{"formula": "ZrSSe", "sg": "P3m1", "case": "neutral S-on-Se antisite, 27-atom cell", "xc": "PW91", "calculated width of the largest electronic gap close to EF [eV]": 0.551, "calculated gap between the highest occupied and lowest unoccupied levels [eV]": 0.551, "experiment": "ZrSSe (P-3m1): band gap = 1.46 eV (single crystal, n-type, approximate)"}
{"formula": "BeGeAsP", "sg": "I212121", "xc": "DFT (PBEsol)", "E_f [eV per atom]": -0.22}
{"formula": "CsCl-type ruthenium aluminide", "case": "neutral Ru monovacancy (VRu), 32 atoms per supercell", "xc": "DFT (PBEsol)", "N(E) within ~0.4 eV of EF [states/eV per atom]": 0.723}
{"formula": "Ta3WMo3", "sg": "R3m", "case": "under -2.25% of biaxial strain in the (0001) plane", "xc": "DFT-LDA", "N(E) within ~0.4 eV of EF [states/eV per atom]": 0.491}
{"formula": "trigonal zinc silicon nitride (ZnSiN2)", "sg": "P3m1", "case": "(11-20) surface plane, slab thickness = 4.6 Å", "xc": "PW91", "remark": "doubtful: it includes the strain energy of another functional's geometry", "surface energy γ [J m-2]": 1.38}
{"formula": "Fe2CoNi", "sg": "P4/mmm", "xc": "DFT-LDA", "a-axis length [Å]": 2.855, "cell length c [Å]": 5.194, "density [g/cm3]": 8.998, "average nearest-neighbor distance [Å]": 2.399, "closest atom–atom distance [Å]": 2.398}
{"formula": "indium antimonide (InSb)", "case": "(10-10)-oriented slab, roughly 12 angstroms thick", "xc": "rVV10", "electron affinity [eV]": 4.12}
{"formula": "cubic BaPbAlTaO6", "sg": "F-43m", "xc": "revPBE", "electron effective mass [m_0]": 0.45}
{"formula": "Te3Se5", "sg": "Pm-3m", "xc": "DFT (PBEsol)", "average volume per atom [A^3/atom]": 25.2}
{"formula": "rhombohedral Al3NO3", "sg": "R-3m", "case": "Si substituting for N (SiN), 1/4 substitution", "xc": "DFT (PBEsol)", "remark": "doubtful", "total magnetization of the cell [μ_B]": 0.118, "largest single-site spin moment (m_max) [μ_B]": 0.027}
{"formula": "(100) tetragonal YSc2InN4 surface", "sg": "I-4m2", "case": "slab thickness = 9.3 Å", "xc": "r2SCAN meta-GGA", "E_vac − E_VBM [eV]": 3.80}
{"formula": "MgZnTe2", "sg": "P3m1", "case": "(11-20) surface, 11.2 Å film", "xc": "PW91", "electron affinity [eV]": 3.57}
{"formula": "orthorhombic InGa3Al2P6", "sg": "Pmm2", "xc": "HSE06@PBE", "calculated width of the largest electronic gap close to EF [eV]": 2.087, "calculated gap between the highest occupied and lowest unoccupied levels [eV]": 2.087}
{"formula": "δ-molybdenum mononitride", "sg": "P63mc", "case": "neutral Mo monovacancy (VMo) (site 1 of 2), 32 atoms per supercell", "xc": "DFT (PBE)", "mean outward NN displacement Δr around the defect [Å]": 0.001, "largest atomic shift in the host crystal [Å]": 0.132}
{"formula": "tetragonal SrCu2Sb2", "sg": "P4/nmm", "case": "neutral Sb monovacancy (VSb) (4-fold site), 30 atoms per supercell", "xc": "optB88-vdW", "N(E) within ~0.4 eV of EF [states/eV per atom]": 0.284}
{"formula": "CoNiB2", "sg": "C2/m", "case": "(100) surface, 3.6 Å film", "xc": "DFT (PBEsol)", "vacuum work function [eV]": 5.10}
{"formula": "orthorhombic TiMo3CN", "sg": "Imm2", "xc": "DFT (PBE)", "calculated bandgap [eV]": 0.00}
{"formula": "(11-20) rhombohedral BAlAsBi surface", "sg": "R3m", "case": "slab thickness = 5.9 Å", "xc": "DFT-LDA", "E_vac − E_VBM [eV]": 4.62}
{"formula": "cubic tantalum (Ta)", "sg": "Im-3m", "case": "neutral Ta self-interstitial (Ta(i)), 32-site supercell, all Δμ = 0 relative to the elemental phases", "xc": "SevenNet-0 (machine-learned potential)", "formation energy E_f [eV]": 5.17}
{"formula": "CdHg6Se2Te5", "sg": "R3m", "case": "Sb substituting for Te (site 5 of 5), 6.67% Sb", "xc": "DFT (PBEsol)", "remark": "doubtful", "total magnetization of the cell [μ_B]": 0.006, "largest single-site spin moment (m_max) [μ_B]": 0.001}
{"formula": "(010) orthorhombic WMo surface", "sg": "Cmmm", "case": "slab thickness = 4.5 Å", "xc": "PW91", "remark": "doubtful: it includes the strain energy of another functional's geometry", "surface energy γ [J m-2]": 2.83}
{"formula": "cadmium telluride (CdTe)", "case": "(110)-oriented slab, ~12 Å thick, outermost Te replaced by Se", "xc": "HSE06@PBE", "calculated min. direct gap [eV]": 1.574}
{"formula": "SiAl2", "sg": "P-3m1", "case": "(10-10) surface, 12.3 Å film", "xc": "PBE+D3", "vacuum work function [eV]": 4.35}
{"formula": "rhombohedral GeSi9", "sg": "R3m", "xc": "mBJ", "calculated width of the largest electronic gap close to EF [eV]": 1.170, "calculated gap between the highest occupied and lowest unoccupied levels [eV]": 1.170}
{"formula": "delta-hafnium nitride", "case": "neutral Hf monovacancy (VHf), 32-atom cell, Hf-rich growth conditions", "xc": "SevenNet-l3i5 (machine-learned potential)", "formation energy E_f [eV]": 2.10}
{"formula": "monoclinic Hf2TaS5Se", "sg": "Cm", "xc": "PBE+D3(BJ)", "E_f [eV per atom]": -1.42}
{"formula": "cubic yttrium phosphide (YP)", "sg": "Fm-3m", "case": "(001) surface plane, slab thickness = 14.0 Å", "xc": "rev-vdW-DF2", "calculated bandgap [eV]": 0.00, "experiment": "bulk YP (Fm-3m): band gap = 1.0 eV"}
{"formula": "CdZn5O6", "sg": "P3m1", "case": "neutral O vacancy (site 5 of 6), 36-atom cell", "xc": "DFT (PBE)", "mean outward NN displacement Δr around the defect [Å]": -0.166, "largest atomic shift in the host crystal [Å]": 0.299}
{"formula": "tetragonal Pb2TeSe", "sg": "P4/mmm", "xc": "PET-MAD-S 1.6 (machine-learned potential)", "enthalpy of mixing ΔH_mix from the Fm-3m end members PbTe and PbSe [meV/atom]": 36.71}
{"formula": "(001) fcc iridium surface", "case": "slab thickness = 15.3 Å", "xc": "DFT (PBEsol)", "average nearest-neighbor distance [Å]": 2.671, "extent of the slab's atomic coordinates along the surface normal [Å]": 13.24, "closest atom–atom distance [Å]": 2.636}
{"formula": "trigonal WMoSTe3", "sg": "P3m1", "case": "neutral S monovacancy (VS), +2.4% biaxial strain in the (0001) plane of the ordered structure, 24-atom supercell", "xc": "DFT (PBEsol)", "calculated gap between the highest occupied and lowest unoccupied levels [eV]": 0.000}
{"formula": "Mg2Ti3SnO10", "sg": "Cm", "xc": "SevenNet-l3i5 (machine-learned potential)", "isotropic aggregate VS [km s⁻¹]": 3.942, "Debye temperature from elastic wave velocities [K]": 571.5}